Computed values

| formula | space group | case | method | remark | result |
|---|---|---|---|---|---|
| K2CuCoH6 (potassium copper cobalt hydride) | - | (11-20)-oriented slab, ca. 11 Å thick, in the ordered crystal's own setting, outermost H sites occupied by Cl | LDA | - | electron affinity 4.9 eV |
| CaO (calcium oxide) | - | Ge at the O position (Ge_O), dopant: Ge, 6.25% | r2SCAN | - | lattice constant a 4.893 Å; mean distance from the doped site to its 6 nearest neighbours 2.663 Å; change in volume per atom 6.244 % |
| RuPtP (ruthenium platinum phosphide) | - | (110)-oriented slab, approximately 8 Å thick, with Ir on the outermost Pt sites | PBEsol | - | density of states within about 0.2 eV of the Fermi level 0.786 states/eV per atom |
| ZrTi2WN2 (zirconium titanium tungsten nitride) | Amm2 | (010)-oriented surface, 3.5 Å thick film | LDA | - | density of states within about 0.2 eV of the Fermi level 1.104 states/eV per atom |
| BaWN3 (barium tungsten nitride) | P1 | C at the N position (C_N) (site 5 of 6), substitution level 1/18 | PBEsol | - | substitution energy 1.5 eV |
| ZrPdSb (zirconium palladium antimonide) | Pnma | neutral antisite Pd on the Zr sublattice (Pd_Zr), 24 atoms per supercell | r2SCAN+SOC | - | density of states within about 0.4 eV of the Fermi level 0.437 states/eV per atom |
| WMo3Cu2Al10 intermetallic | Cmmm | neutral antisite Cu on the Mo sublattice (Cu_Mo) (next to 12 Al), 32-atom supercell, referenced to the pure elements | HSE06 | doubtful: it includes the strain energy of another functional's geometry | formation energy 1.9 eV |
| La2RhPtP2 (lanthanum rhodium platinum phosphide) | P-6m2 | (11-20)-oriented surface, 6.2 Å thick film | PBEsol | - | density of states within about 0.2 eV of the Fermi level 0.796 states/eV per atom |